With DFT-r2SCAN, we obtain for the (100) face of Zr3Ga2 (P4/mbm, tetragonal) (top layer Ga, then Zr) a work function of 4.27 eV. Calculations on the (100) face of quadruple perovskite YCu3Fe4O12 (Im-3, cubic) (top layer half a layer of Fe, then 2 O) with r2SCAN+U yield a magnetization integrated within the sphere around each topmost Fe atom of 3.65 μ_B. Calculations on ZrTiS4 (P2/m, monoclinic) with r2SCAN+rVV10 yield an energy per unit area required to peel a layer from the bulk of 19.6 meV Å⁻², an exfoliation energy of 71 meV atom⁻¹, a monolayer ionization energy of 6.45 eV and an electron affinity of the monolayer of 5.73 eV. Calculations on the (10-11) face of AlGeTe3 (P-31m, trigonal) (top layer Te, then Ge, from the bulk band edges) with r2SCAN+rVV10 yield an electron affinity (EA) of 4.26 eV. With r2SCAN with HSE06 band edges, we obtain for Li at an interstitial site (Li_{i}) in 2H-SiC (P63mc, hexagonal) (in the growth that favours it most) a formation energy with the Fermi level at midgap of 1.70 eV. With r2SCAN with HSE06 band edges, we obtain for an In-for-Cd substitution (In_{Cd}) in CdZn4O5 (I-4m2, tetragonal) a (0/+1) charge transition level above the VBM of 1.86 eV and a (0/+1) charge transition level below the CBM of 0.02 eV. With DFT-HSE06, we obtain for a Cd-on-In antisite (Cd_{In}) in CdIn4As4Se (R3m, rhombohedral) (site 3a at 0 0 0.6) a (-1/0) charge transition level above the VBM of 0.04 eV and a (-1/0) charge transition level below the CBM of 0.39 eV. Calculations on the (11-20) face of BaGeSi3O9 (P-6c2, hexagonal) (top layer half a layer of Si2O6, then Si, from the bulk band edges) with DFT-HSE06 yield an electron affinity (EA) of 3.36 eV. With DFT-r2SCAN, we obtain for a C–vacancy defect pair (C_{O}–V_{O}) in monoclinic Ga2O3 (remark: C_O–v_O(+6) may not be converged; the host may rearrange around C_O–v_O(+6)) an association energy for C_{O}[+4] + V_{O}[+2] -> (C_{O}-V_{O})[+6] (positive means attraction) of -2.01 eV. Calculations on the (100) surface of C9H11ClCuN6 (Pmn21) (ending in H over H and N, from the bulk band edges) with DFT-HSE06 yield a VBM depth below vacuum of 5.95 eV. Calculations on N on O's site next to Y on Hf's site in monoclinic HfO2 (P21/c) with DFT-r2SCAN yield a lowest obtained energy ΔE_min at 3.84 Å defect spacing and charge -2, measured from the closest-pair configuration of -0.22 eV, a lowest obtained energy ΔE_min at 4.02 Å defect spacing and charge -2, measured from the closest-pair configuration of -0.21 eV, a lowest obtained energy ΔE_min at 4.24 Å defect spacing and charge -2, measured from the closest-pair configuration of -0.21 eV, a lowest obtained energy ΔE_min at 4.36 Å defect spacing and charge -2, measured from the closest-pair configuration of -0.23 eV, a lowest obtained energy ΔE_min at 4.45 Å defect spacing and charge -2, measured from the closest-pair configuration of -0.20 eV and a lowest obtained energy ΔE_min at 4.49 Å defect spacing and charge -2, measured from the closest-pair configuration of -0.11 eV. Calculations on the (11-20) face of Sc7BCl12 (R3, rhombohedral) (top layer Cl, then Cl, Cl and Sc, from the bulk band edges) with DFT-HSE06 yield a VBM depth below vacuum of 4.37 eV.